{"formula": "Ag2HgGeTe2S2", "sg": "Fmm2", "xc": "r²SCAN+rVV10", "density [g/cc]": 6.20}
{"formula": "BaRu2Sn2B", "sg": "P4/mmm", "xc": "DFT-r2SCAN", "N(E_F) including spin-orbit coupling [per eV per atom]": 0.33}
{"formula": "Sr₂CuRuO₆ (strontium copper ruthenium oxide)", "sg": "I4/m, No. 87", "xc": "DFT-r2SCAN", "mean Cu spin magnetic moment including the spin polarization it induces [Bohr magnetons]": 1.05, "mean Ru spin magnetic moment including the spin polarization it induces [Bohr magnetons]": 2.03}
{"formula": "Sr₃Ac₂N₄ (strontium actinium nitride)", "sg": "C2/m, No. 12", "xc": "DFT-r2SCAN", "nearest-neighbour Ac–N distance [angstrom]": 2.44, "nearest-neighbour Sr–N distance [angstrom]": 2.63}
{"formula": "BaB₂S₃O₁₃", "sg": "Pnma, No. 62", "xc": "DFT-r2SCAN", "conduction-band density-of-states effective mass [m0]": 0.60, "N_c at 300 K [cm^-3]": 1.2e+19, "energy separation between the two lowest conduction bands [eV]": 0.23, "effective mass (holes) [m0]": 6.5, "effective hole mass for density of states calculations [m0]": 13, "effective valence band density of states (300 K) [cm^-3]": 1.2e+21}
{"formula": "Y2Au4Zn3", "sg": "Cmce", "xc": "DFT-r2SCAN", "theoretical band gap E_g [eV]": 0.00}
{"formula": "K2TcI4Cl2", "sg": "C2/m", "xc": "DFT-HSE06", "theoretical band gap E_g [eV]": 1.89}
{"formula": "Hf-Pd-Pt compound Hf₂Pd₃Pt", "sg": "P4mm, No. 99", "xc": "DFT-r2SCAN", "nearest-neighbour Hf–Pt distance [angstrom]": 2.77, "nearest-neighbour Hf–Pd distance [angstrom]": 2.78, "first-neighbor distance r(Pd–Pd) [angstrom]": 2.79, "nearest-neighbour Pd–Pt distance [angstrom]": 2.82}
{"formula": "SrLaGaGe (strontium lanthanum gallium germanide)", "sg": "Amm2, No. 38", "xc": "DFT-r2SCAN", "unscreened plasma energy of the conduction electrons [eV]": 1.88, "lowest principal unscreened plasma frequency [eV]": 1.54, "lowest plasmon frequency [eV]": 11.87, "opaque-surface solar absorptance α_sol [%]": 53, "light transmittance τ_v of a 10 nm layer [%]": 27, "width of the hyperbolic region [eV]": 0.00}
{"formula": "HfTiON₂", "sg": "I4mm, No. 107", "xc": "DFT-r2SCAN", "volume per atom [Å^3/atom]": 15.7}
{"formula": "Sr₂InTaO₆ (strontium indium tantalum oxide)", "sg": "C2/m, No. 12", "xc": "DFT-r2SCAN", "first-order pressure coefficient of the electronic gap [meV/GPa]": 44.0, "theoretical dE_g/d ln V [eV]": -7.10, "theoretical slope of the minimum direct gap vs. ln(V/V_0) [eV]": -7.10, "inverse volume compressibility [GPa]": 161}
{"formula": "Ti-Pd-Au compound Ti₂Pd₄Au₃", "sg": "C2/m, No. 12", "xc": "DFT-r2SCAN", "elastic stiffness constant C11 [GPa]": 266, "elastic stiffness constant C12 [GPa]": 162, "elastic stiffness constant C13 [GPa]": 127, "elastic stiffness constant C22 [GPa]": 233, "elastic stiffness constant C23 [GPa]": 161, "elastic stiffness constant C33 [GPa]": 241}
{"formula": "Ag₃IrCl₆F₂", "sg": "C2/m, No. 12", "xc": "DFT-r2SCAN", "net magnetization [T]": 0.090, "spin polarization at the Fermi level [%]": -79}
{"formula": "Cs₂AgAlSb₂ (cesium silver aluminum antimonide)", "sg": "Ibam, No. 72", "xc": "r²SCAN+rVV10", "V_zz at the Al nucleus [×10²¹ V/m²]": -0.57, "asymmetry parameter of the electric field gradient at Al": 0.47, "modulus of the aluminum nuclear quadrupole coupling e²Qq/h [MHz]": 2.01, "highest nuclear quadrupole resonance frequency of aluminum [MHz]": 0.580, "V_zz at the Sb nucleus [×10²¹ V/m²]": -4.09, "asymmetry parameter of the electric field gradient at Sb": 0.94}
{"formula": "Zr₆Pt₂C (zirconium platinum carbide)", "sg": "P2₁/c, No. 14", "xc": "DFT-r2SCAN", "theoretical band-gap energy (incl. SOC) [eV]": 0.00}
{"formula": "Sr2CoZrO6", "sg": "Fm-3m", "xc": "r²SCAN+U", "electron occupation of the 3d subshell per cobalt atom": 6.8, "centroid of the occupied Co 3d PDOS (E_VBM = 0) [eV]": -3.76, "electron occupation of the 4d subshell per zirconium atom": 1.9, "centroid of the occupied Zr 4d PDOS (E_VBM = 0) [eV]": -3.26, "electron occupation of the 2p subshell per oxygen atom": 5.1, "centroid of the occupied O 2p PDOS (E_VBM = 0) [eV]": -2.23}